{"formula": "Al2NbHf3C2", "sg": "P3m1", "xc": "DFT-r2SCAN", "volume [Å³/atom]": 16.0}